Computed values

- monoclinic (P21/c) ZrO2 with Ti on 6.25% of the cation sites, clamped to the polar phase's (111) plane at -1% biaxial strain, in its own lowest orientation, one quasi-random Zr30Ti2O64 cell: r2SCAN+rVV10 (remark: not checked against measurements; the monoclinic phase is strongly distorted) energy relative to the polar orthorhombic Pca2_1 film 14.0 meV per formula unit
- monoclinic (P21/c) ZrO2 with Si on 6.25% of the cation sites, clamped to the polar phase's (111) plane at -2% biaxial strain, in its own lowest orientation, one quasi-random Zr30Si2O64 cell: HSE06 on r2SCAN+rVV10 geometries (remark: not checked against measurements; the polar phase is strongly distorted; the monoclinic phase is strongly distorted) energy relative to the polar orthorhombic Pca2_1 film -29.6 meV per formula unit
- t-phase HfO2 (space group P42/nmc), clamped to the polar phase's (111) plane at -1% biaxial strain, in its own lowest orientation: PBEsol (remark: the same calculation in r2SCAN+rVV10 missed its lab check) energy relative to the polar orthorhombic Pca2_1 film 71.5 meV per formula unit
- antipolar orthorhombic (Pbca) HfO2 with Ca on 3.12% of the cation sites and compensating vacancies on 1.56% of the O sites, clamped to the polar phase's (001) plane at 0% biaxial strain, in its own lowest orientation, one quasi-random Hf31CaO63 cell: LDA (remark: not checked against measurements) energy relative to the polar orthorhombic Pca2_1 film -15.1 meV per formula unit
- antipolar orthorhombic (Pbca) HfO2 with uncompensated vacancies on 1.56% of the O sites, clamped to the polar phase's (111) plane at +2% biaxial strain, in its own lowest orientation, Hf32O63 cell: LDA (remark: not checked against measurements) energy relative to the polar orthorhombic Pca2_1 film -10.5 meV per formula unit
- polar orthorhombic (Pca21) ZrO2 with Mg on 3.12% of the cation sites and compensating vacancies on 1.56% of the O sites, clamped to the polar phase's (001) plane at -3% biaxial strain, in its own lowest orientation, one quasi-random Zr31MgO63 cell: r2SCAN+rVV10 (remark: not checked against measurements) energy relative to the polar orthorhombic Pca2_1 film -60.6 meV per formula unit
- O-deficient, Gd-doped monoclinic ZrO2 (P21/c), 6.25% of cation sites holding Gd and 1.56% of O sites empty for charge neutrality, clamped to the polar phase's (001) plane at +1% biaxial strain, in its own lowest orientation, one quasi-random Zr30Gd2O63 cell: r2SCAN (remark: not checked against measurements) energy relative to the polar orthorhombic Pca2_1 film -35.0 meV per formula unit
- m-phase Hf0.5Zr0.5O2 (P21/c) with a cerium content of 6.25% of all cations, clamped to the polar phase's (111) plane at -1% biaxial strain, in its own lowest orientation, one quasi-random Hf15Zr15Ce2O64 cell: r2SCAN+rVV10 (remark: not checked against measurements; the monoclinic phase is strongly distorted) energy relative to the polar orthorhombic Pca2_1 film 32.0 meV per formula unit